Calculated properties

RaPd2Sn (Pmmn) was studied in r²SCAN, where its E$_{form}$ equals -0.70 eV/atom.

Within HSE06+D3, TlBi2B5O12 (Pnma) is found to have a theoretical minimum direct band gap of 3.51 eV, a theoretical band-gap energy (incl. SOC) of 3.48 eV, a mass density of 6.08 g/cm3 and a formation energy with respect to competing phases of 67 meV/atom.

Within r2SCAN+U, rhombohedral ErY$_{15}$Ni$_{15}$ThO$_{56}$ (#166) (remark: 4f moments left out) is found to have a net magnetic moment μ of 0.00 μB per atom.

Within HSE06, Cu2MgSnSe4 (I-4) is found to have a theoretical E$_{gap}$ of 0.97 eV.

The (001) surface of MgHf15C8N8 (P1) was studied in r²SCAN (remark: on the MgHf3CN3 side of (001), C next to Hf, H to C), where its final-state energy for CH$_4$ dissociation onto adjacent sites (r2SCAN) equals 0.06 eV.

A (103)-oriented surface of tetragonal LaCuBi$_2$ (#129) was studied in r2SCAN+rVV10, where its work function equals 3.92 eV.

orthorhombic SrBi$_2$Se$_4$ (#74) was studied in r2SCAN+rVV10, where its theoretical E$_{gap}$ equals 1.33 eV.

orthorhombic ZrSn$_3$O$_8$ (#47) was studied in r²SCAN, where its net magnetic moment μ equals 0.00 μB per atom.

Within r2SCAN+rVV10, tetragonal KCuIn$_2$S$_4$ (#121) is found to have a theoretical minimum direct band gap of 0.52 eV.

Within RPBE, trigonal PdAg$_4$Au$_7$ (#156) (remark: on (0001)) is found to have a RPBE potential of zero charge U$_{PZC}$ of 0.04 V and a C$_{dl}$ (RPBE) of 14.7 μF/cm².

Pb4Zr3TiO12 (I4mm) was studied in derived from the study of a defect (r2SCAN, against HSE06's band edges), and from the study of self-trapping (r2SCAN, with the carrier's self-interaction removed), where its ΔE for replacing h⁺ with H⁺ equals -1.22 eV.

Within r2SCAN+rVV10, orthorhombic Cs$_3$AuI$_2$ (#38) is found to have a mass density of 5.10 g/cm3, a formation energy with respect to competing phases of 46 meV/atom and an atomization energy per atom of 2.76 eV/atom.

Within r2SCAN+rVV10, the (100) surface of Ca3AlN3 (P21/c) is found to have an E$_{surf}$ of 1.18 J m-2.

Within r²SCAN, rhombohedral Ta$_3$C$_2$As$_2$ (#166) is found to have an E$_{form}$ of -0.46 eV/atom.

rhombohedral Tl$_2$YSb$_4$O$_{12}$Cl (#148) was studied in r2SCAN+rVV10, where its mean specific surface energy of the Wulff polyhedron equals 0.53 J m-2, its fractional area of the dominant set of symmetry-equivalent faces on the Wulff polyhedron equals 65 %, its flatness of the minimum-surface-energy crystal shape equals 3.84, its Wulff shape elongation equals 1, its Wadell sphericity of the Wulff polyhedron equals 0.69 and its formation energy of a 5 nm nanoparticle equals -1.725 eV/atom.

orthorhombic FeVSi$_2$O$_6$ (#33) was studied in r2SCAN+U, where its largest local moment equals 3.35 μ_B, its μ_0M_s equals 0.00 T and its E(lowest non-FM order) − E(FM) equals -67.6 meV per magnetic atom.

Within r²SCAN, a (013)-oriented surface of orthorhombic Sc$_4$HfSiO$_4$(AsO$_4$)$_4$ (#74) is found to have an E$_{surf}$ of 1.04 J m-2.

Within r2SCAN+rVV10, hexagonal InN (#186) is found to have a mass density of 6.91 g/cm3, a formation energy with respect to competing phases of 9 meV/atom and an atomization energy per atom of 3.86 eV/atom. When InN (wurtzite, P63mc) is measured, the density is 6.88 g/cm³ (300 K) and the cohesive energy is 3.99 eV per atom.

A hydrogen interstitial (H$_{i}$) in rhombohedral CdZnTe$_2$ (#160) was studied in the study of a defect (r2SCAN, against HSE06's band edges), where its defect formation energy E$_f$ (E$_F$ at midgap, most favorable chemical potentials) equals 1.90 eV.

Within HSE06, monoclinic Cu$_2$ReO$_5$ (#12) (remark: the magnetic order is undecided) is found to have a largest local moment of 0.70 μ_B and a μ_0M_s of 0.10 T.

hexagonal Mg$_2$RhGa (#194) was studied in r2SCAN+rVV10, where its cell volume per atom equals 17.3 Å³/atom.

Within r2SCAN+rVV10, tetragonal Na$_2$ZrCl$_6$ (#136) is found to have a cell volume per atom of 26.0 Å³/atom.

Ge3SiO8 (P-421m) was studied in DD-r2SCANH with spin-orbit coupling, where its DD-r2SCANH minimum direct gap minus fundamental gap equals 0.00 eV.

tetragonal BeZnSi$_2$P$_4$ (#82) was studied in r2SCAN+rVV10, where its cell volume per atom equals 17.7 Å³/atom.